| crystal | space group | case | functional | remark | result |
|---|---|---|---|---|---|
| α-In2Se3-structured AlInS2Se monolayer ordered S-Al-Se-In-S from its bottom face | - | relaxed from a polar starting structure with the fourfold-coordinated metal at the bottom and the sixfold-coordinated one on top | GGA-PBEsol | not checked against measurements; another form is lower than the polar one | lattice constant 3.773 angstrom; geometric thickness (between the outermost planes of atomic centers) 6.25 angstrom; z of the middle anion minus the mean metal z 0.265 angstrom; perpendicular 2D polarization P⊥ (positive from bottom to top) -14.89 pC/m; electrostatic potential offset of the upper vacuum from the lower vacuum -1.682 V |
| TaB2 | P6/mmm | Li migration by the vacancy mechanism, on Ta's site, paired with a vacancy of Ta | PBEsol on r2SCAN geometries | not checked against measurements; activation energies built on it missed their lab check | Em in the (001) plane 6.35 eV; upper-bound activation energy for migration in three dimensions 8.96 eV; highest saddle-point energy for solute jumps, relative to the most stable solute–vacancy pair 2.10 eV |
| K_Ta substitutional defect in amorphous Cu50Ta50 | - | unweighted average over sites | RPBE on r2SCAN geometries | not checked against measurements; a learned potential made the glass; only 2 sites gave a value | E_sub (vs. bulk K and bulk Ta) 4.85 eV |
| zinc-blende GaP | F-43m | Bi on P's site | HSE | - | d_min(Bi–Ga), q = +1 2.58 angstrom; distance of the Bi atom from the lattice site, charge +1 0.04 angstrom |
| alpha-Al2O3 | R-3c | Ca on Al's site next to interstitial H, charge 0 | r²SCAN | - | Bader charge of one Al atom 2.7 Å from the defect center 2.51 e; Bader charge of one O atom 2.7 Å from the defect center -1.66 e; Bader charge of one O atom 2.8 Å from the defect center -1.62 e; Bader charge of one O atom 3.3 Å from the defect center -1.67 e; average Bader charge of 2 O atoms 3.4 Å from the defect center -1.65 e; Bader charge of one Al atom 3.8 Å from the defect center 2.51 e |
| tetragonal moly disilicide | I4/mmm, No. 139 | V_Mo–F complex, F at a site neighboring 1 Si | r²SCAN | not checked against measurements | binding energy of interstitial fluorine to the vacancy excluding ZPE (positive for attraction) 4.30 eV; interstitial F–vacancy binding energy including zero-point energy (positive = attractive) 4.31 eV |
| amorphous InGaZnO4 with a surface OH density of 6.9 nm⁻² | - | band of the rock of CH2 bonded to C and Zn (mixed with the rock of CH3 bonded to C; one mode per cell) at the reacting site after the step O-H* + ZnEt2 → O-ZnEt* + C2H6, in-plane cell area of 1.2 nm² | r2SCAN+rVV10 | such values missed their lab check in r2SCAN+rVV10; one small patch, and a learned potential made the glass; noisy force constants; the product may have lower forms | harmonic vibrational wavenumber ν̃ 635 cm⁻¹; harmonic wavenumber with deuterium substituted for hydrogen 483 cm⁻¹ |
| step in which adsorbed CHCHCHCCH and adsorbed O react to give adsorbed CHCCHCHC and adsorbed OH on Cu(111) | - | - | harmonic transition-state theory on RPBE//rev-vdW-DF2 | - | log10 of the forward rate constant in site⁻¹ s⁻¹ at 200 °C and unit coverages 3.5; log10 of the forward rate constant in site⁻¹ s⁻¹ at 300 °C and unit coverages 5.2; log10 of the forward rate constant in site⁻¹ s⁻¹ at 400 °C and unit coverages 6.3; log10 of the backward rate constant in site⁻¹ s⁻¹ at 300 °C and unit coverages 4.5 |
| 2-atom Mn cluster on the Rh(111) surface | - | putative global minimum, unreacted with the surface | RPBE | the same calculation in r2SCAN+rVV10 missed its lab check | energy per atom to break the cluster up completely into isolated adatoms on the surface 0.06 eV; E_(N−1) + E1 − EN (adsorbed clusters and isolated adatom) 0.12 eV; Eb = (E_slab + n E_atom − E_cluster/slab)/n 3.12 eV |
| a-In–Ga–Zn–O with cation ratio In:Ga:Zn = 2:3:1 | - | O atom (bonded to 3 In; 3.71 Å from the defect) at an O vacancy holding one H (charge +1; as H on metal; the missing O was bonded to 2 In and 1 Ga; nearest metals Ga at 1.9 Å, In at 1.9 Å, In at 2.5 Å, Ga at 2.9 Å and Zn at 3.0 Å) | LAK on r2SCAN geometries | such values missed their lab check; a learned potential made the glass | NQCC C_Q for ¹⁷O 5.70 MHz |
| Si(100)-(2×1) slab with one OH at the same end of every dimer in a row and one H at the opposite end | - | surface Si atom (bonded to O and 2 Si, and to O of the adsorbate; 1.5 Å below the adsorbate-free surface's top heavy atom) beside reacted SO2 (inserted into a surface Si-Si bond), surface coverage 0.85 nm⁻² | HSE06 ΔSCF on r2SCAN+rVV10 geometries | its lab check passed, but had no case like this; the surface is metastable, as it has a lower form; other products may be lower | Si 2p3/2 binding energy (referenced to the vacuum level of the adsorbate-free surface, calibrated to one measured line) 105.43 eV; Si 2p3/2 chemical shift referenced to the substrate's own Si 2p3/2 line 1.75 eV |
| amorphous Al2O3/amorphous InGaZnO4 heterostructure | - | O atom (bonded to 3 Ga at 1.87 to 1.95 Å; 3.5 Å from the defect's centre; 3.9 Å into the amorphous InGaZnO4 from the interface) at N on O's site with added H (charge 0; 0.7 Å into the amorphous InGaZnO4 from the interface) in a stack | HSE06 ΔSCF | atoms' shifts narrowly missed their lab check; one small model of the interface; includes a wider rearrangement of the stack | O 1s BE shift vs. the same atom without the defect -0.02 eV |
| the aqueous oxidation of the Si-Si bond of SiH(SiH3)F-SiH3 (a cluster model of silicon) by ClO⁻ | - | 3 further explicit waters, etchant at 1 mol/L, multistep oxidation | LC-ωPBE-D3(BJ)/SMD//B3LYP-D4 | this method missed its lab check; only the oxidant's O transfer was searched, and its Cl transfer may be much faster | Gibbs energy of activation at 25 °C taken as the largest increase from the reactants or any preceding minimum 59.6 kJ/mol; log10(k_Eyring/s⁻¹) per bond at 25 °C with 1 mol/L etchant 2.4 |
| cubic nickel | Fm-3m, No. 225 | unsupported Ø 0.73 nm nanowire with [100] axial orientation, made, periodic cell containing 14 atoms | GGA-PBEsol | - | proportion of bulk bonds up to 2.94 Å long missing from the unrelaxed as-cut structure 33 %; proportion of under-coordinated atoms in the unrelaxed, as-cut geometry 86 % |
| amorphous SiO2 with 4.1 OH per nm² | - | band of the O-H stretch of hydrogen-bonded OH bonded to Si (the higher in wavenumber of 2 such; one mode per cell) at the reacting site before the step O-H* + Si(nPr)(OMe)3 → O-Si(OMe)3* + C3H8, 1.5 nm² cell | GGA-PBEsol | not checked against measurements; one small patch, and a learned potential made the glass; rough, from few k-points | in-plane IR intensity per cell (x + y) 650 km/mol |
| fragmentation of adsorbed Ti(CH3)Cl3 into adsorbed Ti(CH3)Cl2 and one chlorine adatom on the Si-terminated (111) face of C54 TiSi2 precovered with titanium at an areal density of 17.6 atoms/nm² | - | in-plane cell area 1.36 nm² | harmonic transition-state theory on rev-vdW-DF2 | this method missed its lab check on clean surfaces' barriers; the program warned about an electronic state; it may split as it lands; may be too fast, as any rise to the separated fragments isn't counted | log10(kf/s⁻¹) at 200 °C 10.7; log10(kf/s⁻¹) at 300 °C 11.1; log10(kf/s⁻¹) at 400 °C 11.4 |
| zircon (ZrSiO4) | - | substitutional Be impurity at the Zr site | r2SCAN with HSE06 band edges + a polaron self-interaction correction | such peaks were too low in GaN | luminescence band maximum for radiative capture of an electron by the defect with charge -1 3.28 eV |
| interstitial Zn in amorphous Hf41Si11N48 | - | largest interstitial voids as initial sites, relaxed, arithmetic mean over sites | r²SCAN | this method missed its lab check; a learned potential made the glass; some hops don't start from their lowest state; other atoms move most in some hops; single hops understate the barrier to diffusion | lowest hopping barrier (single jump) 0.98 eV; solution energy at the saddle point of the lowest-barrier hop, relative to bulk Zn 1.78 eV |
| amorphous In-Ga oxide (In:Ga = 3:1) | - | metal with a share of the trapped electrons at an O vacancy (charge 0) | r²SCAN | such values missed their lab check, which had only other elements; a learned potential made the glass; most sites may ionize in a larger cell; some sites aren't minima in HSE06; some sites include a lasting rearrangement of the glass | ¹¹⁵In NMR quadrupolar coupling magnitude abs(C_Q), averaged over the 14 sites with 5 In–O bonds each 195 MHz |
| near-interface N_O plus H in an a-HfO2/a-In2O3 stack | - | at a depth of 5.5 Å in amorphous In2O3 from interface 1 | TASK | one site in one model; the glass itself may hold the carrier; the passivant doesn't stay bonded at the defect; includes a wider rearrangement of the stack; an unsure charge correction; its depth differs with its charge; the same calculation in HSE06 missed its lab check | +6/0 CTL referenced to the VBM of amorphous In2O3 1.70 eV |
| amorphous In2O3 | - | O atom (bonded to 4 In; 3.32 Å from the defect) at two interstitial H from a split H2 (charge 0; as one H on metal and a hydroxyl; the metals nearest to either H are In at 1.9 Å, In at 2.1 Å, In at 2.6 Å, In at 2.6 Å and In at 3.1 Å) | r²SCAN | such values missed their lab check; a learned potential made the glass; includes a lasting rearrangement of the glass; the sign means little, as η is near 1 | NQCC C_Q for ¹⁷O 1.76 MHz; EFG asymmetry parameter η 0.97 |
| amorphous Ga2O3 | - | O atom (bonded to 3 Ga at 1.86 to 1.94 Å) (the lower in coupling of 2 such), defect-free, melt-quenched sample 6 | HSE06 on r2SCAN geometries | such values missed their lab check; a learned potential made the glass | NQCC C_Q for ¹⁷O 5.49 MHz |
| clean m-HfO2(-111) | - | intact adsorbed AsH3, surface coverage 0.76 nm⁻² | r2SCAN on r2SCAN+rVV10 geometries | - | vacuum-level shift upon adsorption (vs. the adsorbate-free surface) -0.40 eV |
| the aqueous oxidation of the Si-H bond of Si(CH3)3-H (a cluster model of hydrogen-rich SiC or SiCO) by H2O2 | - | 3 further explicit waters, etchant at 1 mol/L, one-step oxidation | ωB97M-V/C-PCM//B3LYP-D4 | this method missed its lab check; probably too high, as this functional overestimates saddles with a long O-O bond | Gibbs free energy of activation relative to the separated reactants at 25 °C (Si–O and H–O forming, Si–H and O–O breaking, 4 H transferred) 169.1 kJ/mol |